Calculated properties

Compound; Case; Theory; Remark; Gallium-71 quadrupolar coupling C_Q [MHz]; Electric-field-gradient (EFG) asymmetry η
amorphous InGaZnO4 (a-InGaZnO4); Ga atom (bonded to 4 O at 1.81 to 1.91 Å), melt-quench model no. 3, without defects; r2SCAN meta-GGA; "such values missed their lab check; a learned potential made the glass"; 21.0; 0.61